Calculated properties

1. GaS in R3m, at 300 kelvin: r2SCAN+rVV10 κ-weighted median phonon group velocity for transport along the least conductive direction 1.5 km/s, median heat-carrier lifetime in the least thermally conductive direction 74 ps